Calculations on the Ta$_3$VP$_4$ (10$\bar{1}$3) surface in P6$_3$/mmc, no. 194 with r2SCAN meta-GGA yield a surface energy of 2.33 J/m2.
Calculations on the Y$_2$Re$_3$Ir (0001) surface in R$\bar{3}$m, no. 166 with r2SCAN meta-GGA yield a surface energy of 2.11 J/m2.
Calculations on the MgZnSn$_2$As$_4$ (100) surface in I$\bar{4}$, no. 82 with r2SCAN+rVV10 yield a surface energy of 0.95 J/m2.
Calculations on the AgCd$_3$InTeSe$_4$ (10$\bar{1}$) surface in Cm, no. 8 with r2SCAN+rVV10 (remark: may be polar) yield a surface energy of 0.51 J/m2.
Calculations on the Tl$_4$TiO$_4$ (123) surface in I$\bar{4}$, no. 82 with r2SCAN+rVV10 yield a surface energy of 0.39 J/m2.
With r2SCAN meta-GGA, we obtain for the RbTlTi$_2$O$_5$ (001) surface in P2$_1$/c, no. 14 a surface energy of 0.18 J/m2.
Calculations on the Ni$_2$Pd$_4$Pt$_3$ (109) surface in I4/mmm, no. 139 with r2SCAN meta-GGA yield a surface energy of 1.66 J/m2.
Calculations on the Sr$_4$GeTe$_2$ (111) surface in Pbam, no. 55 with r2SCAN+rVV10 yield a surface energy of 0.62 J/m2.
Calculations on the Li$_4$(BH$_4$)(NH$_2$)$_3$ (100) surface in I2$_1$3, no. 199 with r2SCAN meta-GGA (remark: perhaps lowered by a distortion) yield a surface energy of 0.58 J/m2.
With r2SCAN meta-GGA, we obtain for the Li$_4$ZnTeO$_6$ (131) surface in C2, no. 5 a surface energy of 1.01 J/m2.
Calculations on the Pd$_2$Ag$_4$Sn (010) surface in Cmmm, no. 65 with r2SCAN+rVV10 yield a surface energy of 1.20 J/m2.
With r2SCAN meta-GGA, we obtain for the NaLa$_7$Ta$_7$IO$_{32}$ (100) surface in P1, no. 1 a surface energy of 0.85 J/m2.